monoclinic ZrO2 (P21/c, no. 14), Ta(Zr)-Al(Zr) complex, charge +1, spin 1/2, about C1 symmetry, nucleus: O with 1 Al at 1.85 Å and 2 Zr at 2.05 to 2.17 Å, 2.67 Å from the atom with the most spin / PBEsol on HSE06 geometries (remark: a lower, rearranged state exists) / ¹⁷O A_iso -6.76 MHz / anisotropic part b of the ¹⁷O hyperfine interaction (A∥ = a_iso + 2b) -13.7 MHz / eQV_zz/h at the ¹⁷O nucleus -0.98 MHz / N↑ − N↓ in the atom's Voronoi cell 0.088 electrons
monoclinic HfO2 (P21/c), Os on Hf's site, charge +1, spin 3/2, about C1 symmetry, nucleus: O with 1 Os at 1.94 Å and 2 Hf at 2.11 Å, 1.94 Å from the atom with the most spin / HSE / ¹⁷O A_iso -3.49 MHz / anisotropic part b of the ¹⁷O hyperfine interaction (A∥ = a_iso + 2b) -4.18 MHz / eQV_zz/h at the ¹⁷O nucleus -4.28 MHz / η 0.43 / N↑ − N↓ in the atom's Voronoi cell 0.108 electrons / PAW-sphere s spin population of the atom 0.002 electrons